Calculated properties

At the optB88-vdW//rev-vdW-DF2 level, AlCl on Ir(111) (remark: the same calculation in rev-vdW-DF2 missed its lab check) shows a ΔE$_{ads}$ (negative for stable adsorption) of -3.51 eV and a formation energy relative to Al(s), HCl(g) and H$_2$(g) of -3.31 eV. According to optB88-vdW//rev-vdW-DF2, the reaction Ta(CH3NCH2)(N(CH3)2)4* → Ta(N(CH3)2)4* + CH3NCH2* on Al-terminated Al3Ta(110) (remark: this method puts whole depositions too far uphill) has a reaction energy at infinite separation of the adsorbed species of -0.80 eV. According to rev-vdW-DF2, the reaction CHCHCHCHCHCH* → CHCHCHCHCHC* + H* on Rh(111) (remark: not checked against measurements) has a reaction energy at infinite separation of the adsorbed species of -0.19 eV. At the PBE0-D3(BJ)//ωB97X-D3(BJ) level, the reaction SiH$_3$N(CH$_3$)$_2$(g) + SiHCl$_3$(g) → CH$_3$N(CH$_3$)SiH$_2$SiCl$_3$(g) + H$_2$(g) (remark: not checked against measurements) shows an enthalpy of the singlet transition state relative to the separated reactants at 298 K of 183.1 kJ/mol. At the ωB97M-V//ωB97X-D3(BJ) level, the gas-phase dissociative ionization e⁻ + MoCp2(OMe) → MoCp(OMe) + Cp⁺ + 2 e⁻ (remark: not checked against measurements) shows a 0 K thermochemical threshold energy of 11.55 eV. According to GGA-PBEsol, the α-PbO$_2$ phase of TiO$_2$ with 2 aluminum in place of titanium and 1 oxygen vacancy per 16 formula units (lowest arrangement found, stress-free) (remark: the same calculation in r2SCAN+rVV10 missed its lab check; these methods wrongly put other TiO2 phases below rutile; the α-PbO2-type cell's phonons weren't tested) has a total energy referenced to the rutile polymorph of 30.7 meV per formula unit. According to B2GP-PLYP-D3(BJ)//ωB97X-D3(BJ), the gas-phase dissociative ionization e⁻ + AlMe(OAc) → Al(OAc)⁺ + CH3 + 2 e⁻ (remark: not checked against measurements) has a 0 K thermochemical threshold energy of 9.67 eV. At the HSE06 on r2SCAN geometries level, a Zn atom (bonded to 4 O; 2.51 Å from the defect) at interstitial H (charge +1; as a hydroxyl; nearest metals Zn at 2.5 Å, In at 2.6 Å, In at 2.7 Å, In at 3.1 Å and Ga at 3.2 Å) in amorphous mixed oxide of indium, gallium and zinc in the atomic proportions 5:1:6 (remark: such values missed their lab check; a learned potential made the glass) shows a ⁶⁷Zn quadrupolar coupling constant C_Q of 26.9 MHz. At the harmonic transition-state theory on optB88-vdW//rev-vdW-DF2 level, loss of one H atom from adsorbed C$_2$H$_6$ to the surface, forming C$_2$H$_5$* and H*, on Si-terminated TiSi$_2$ (C54) (111) (remark: the same calculation in rev-vdW-DF2 missed its lab check on barriers) shows a lg(k$_{fwd}$/s⁻¹) at 200 °C of -3.2, a lg(k$_{fwd}$/s⁻¹) at 300 °C of -0.8, a lg(k$_{fwd}$/s⁻¹) at 400 °C of 0.9, a common logarithm of the rate constant of the back reaction in s⁻¹ per site, at 300 °C and unit coverages of 2.1 and a base-10 logarithm of the reactive sticking coefficient at 300 °C of -12.4. According to r2SCAN+rVV10, H$_2$O$_2$ on a-Si$_3$N$_4$ with 4.3 NH$_2$ and 4.3 NH per nm² (coverage 0.86 per nm², intact) (remark: one small patch, and a learned potential made the glass; the surface is metastable, as it has a lower form) has a shortest O-H···N hydrogen bond length, from adsorbate H to acceptor N of 1.73 Å, a largest Δd(O-H) on adsorption of 0.040 Å and a largest adsorption-induced change in O-O bond length of 0.004 Å. According to PBE0-D3(BJ)//ωB97X-D3(BJ), the gas-phase ion-pair formation e⁻ + Ca(allyl)2 → Ca(allyl)⁺ + allyl⁻ + e⁻ (remark: not checked against measurements) has a 0 K thermochemical threshold energy of 7.30 eV. At the r2SCAN + Landauer transport level, the CsCl-type RuAl(110) / about 10 Å of melt-quenched Ta2N / CsCl-type RuAl(110) junction (the lowest in energy of 3 small samples, listed from the bottom up, close-packed rows parallel) (remark: this method missed its lab check on sharp joins of pure metals; a learned potential made the glass; the film has at least partly crystallized; it has moments that may be an artifact) shows a specific resistance of 4.48 fΩ m², an electron reflection coefficient R (mean) of 85.9 % and a G/A (Landauer) of 0.1916 ×10¹⁵ S/m². According to r²SCAN, an O atom (bonded to 3 Ga; 3.54 Å from the defect) at an O vacancy (charge 0; the missing O was bonded to 3 Ga; nearest metals Ga at 1.4 Å, Ga at 1.5 Å, Ga at 2.1 Å, Ga at 3.2 Å and Ga at 3.3 Å) in a-GaZnO (Ga:Zn = 5:1) (remark: not checked against measurements; a learned potential made the glass; with the core hole its sign may differ) has an initial-state contribution to the O 1s binding energy shift from the average over O atoms in the defect-free film of -0.40 eV and an O 1s binding energy shift in the initial-state approximation, relative to the same atom without the defect of -0.18 eV. At the one-shot HSE06 on r2SCAN+rVV10 orbitals and geometries level, a (111) slab in vacuum with 5 cation layers cleaved from bulk cubic ZrO$_2$ (space group P$\bar{4}$3m) (with 2 × (O replaced by NH) on each face per 45 Å² cell) (remark: not checked against measurements) shows a parent bulk phase energy with the monoclinic (P21/c) bulk set to zero of 126.6 meV per cation. According to r2SCAN with semicore states, an O atom (bonded to 1 In, 1 Ga and 1 Zn at 1.84 to 2.11 Å) in amorphous InGaZnO4 (cooled at 270 K/ps) (defect-free, quenched sample 1) (remark: such values missed their lab check; a learned potential made the glass) has a C_Q (e²qQ/h) of ¹⁷O of -4.29 MHz. At the r2SCAN+rVV10 level, a free-standing (101)-oriented film of polar orthorhombic HfO$_2$ (Pmn21, 5 cation layers thick) (indexed on a 3.4 × 5.1 × 3.8 Å cell, bare, faces named by its polarization as cut) (remark: not checked against measurements; the film left that phase as it relaxed, and what it became depends on the search) shows a mean cation–anion bond length in cation layer 1 (numbered from the positively polarized face) of 2.048 Å, a mean cation–anion bond length in cation layer 2 (numbered from the positively polarized face) of 2.105 Å, a mean cation–anion bond length in cation layer 3 (numbered from the positively polarized face) of 2.111 Å, a mean cation–anion bond length in cation layer 4 (numbered from the positively polarized face) of 2.085 Å and a mean cation–anion bond length in cation layer 5 (numbered from the positively polarized face) of 2.033 Å.